Calculated properties

Within HSE, an O vacancy with added S near the interface of amorphous HfO2 on amorphous SiO2 (0.3 Å into the amorphous HfO2 from interface 1) (remark: one site in one model; a metastable level; includes a wider rearrangement of the stack; this method missed its lab check) is found to have a transition level above valence band of amorphous HfO2 (+2/+1) of 2.39 eV.
interstitial O near the interface of amorphous HfO2 on amorphous Al2O3 (1.9 Å into the amorphous Al2O3 from interface 1, bonded to 1 Al + 2 Hf at charge +2, bonded to 2 Al + 1 Hf at charge -2) was studied in HISS (remark: one site in one model; a metastable level in HSE06; the defect moves or rebonds away from this site; not converged with the cell's size; its depth differs with its charge; the same calculation in HSE06 missed its lab check), where its transition level above valence band of amorphous HfO2 (-1/-2) equals 2.44 eV.